| Crystal | System | Functional | Remark | Minimum segregation energy over all sites, relative to a substitutional site in bulk Ru (negative if bound) [eV] |
|---|---|---|---|---|
| Mo at the (21-31) twin boundary in hcp Ru | one solute atom per 0.93 nm² | DFT-r2SCAN | this method missed its lab check | -0.33 |